At the ωB97M-V//ωB97X-D3(BJ) level, the gas-phase dissociation Si(OMe)3(StBu)⁺ → Si(OMe)2(StBu)⁺ + OCH3 (remark: not checked against measurements) shows a dissociation energy at 0 K of 2.59 eV.
According to ωB97M-V//ωB97X-D3(BJ), the dissociation of gaseous TeF3⁺ into TeF2 and F⁺ (remark: not checked against measurements) has a dissociation energy at 0 K of 12.16 eV.
According to ωB97M-V//ωB97X-D3(BJ), the gas-phase dissociation ZrF3Cl⁺ → ZrF2Cl⁺ + F (remark: not checked against measurements) has a dissociation energy at 0 K of 2.67 eV.
According to ωB97M-V//ωB97X-D3(BJ), the gas-phase dissociation CoCl2(NCMe)⁺ → CoCl(NCMe)⁺ + Cl (NCMe: acetonitrile) (remark: not checked against measurements) has a dissociation energy at 0 K of 1.57 eV.
According to ωB97M-V//ωB97X-D3(BJ), the gas-phase dissociation ZnEt(CF3)⁻ → Zn(CF3)⁻ + C2H5 (remark: not checked against measurements) has a dissociation energy at 0 K of 1.32 eV.
At the ωB97M-V//ωB97X-D3(BJ) level, the fragmentation of gaseous AsH2⁺ to AsH⁺ and a neutral H atom (remark: not checked against measurements) shows a dissociation energy at 0 K of 3.06 eV.
According to ωB97M-V//ωB97X-D3(BJ), the gas-phase dissociation Si(nPr)F2⁻ → Si(nPr)F + F⁻ (remark: not checked against measurements) has a dissociation energy at 0 K of 3.46 eV.
According to ωB97M-V//ωB97X-D3(BJ), the gas-phase dissociation Si(NH2)(NMe2)3⁺ → Si(NMe2)3 + NH2⁺ (remark: not checked against measurements) has a dissociation energy at 0 K of 8.70 eV.
According to ωB97M-V//ωB97X-D3(BJ), W(CO)2(PH3)⁺ → CO⁺ + W(CO)(PH3) (gas phase) (remark: not checked against measurements; a ground state's spin is unsure) has a dissociation energy at 0 K of 9.89 eV.
According to ωB97M-V//ωB97X-D3(BJ), the gas-phase dissociation GaMe(dmae)⁺ → GaMe + dmae⁺ (rearranged) (dmae: 2-dimethylaminoethoxo) (remark: not checked against measurements) has a dissociation energy at 0 K of 2.50 eV.
According to ωB97M-V//ωB97X-D3(BJ), the gas-phase dissociation BH2(OtBu)⁺ → BH2⁺ + OtBu (remark: not checked against measurements) has a dissociation energy at 0 K of 4.48 eV.
According to ωB97M-V//ωB97X-D3(BJ), anion dissociation (TiH2F2⁻ → TiH2F + F⁻, gas phase) (remark: not checked against measurements; an electronic state is unsure) has a dissociation energy at 0 K of 4.48 eV.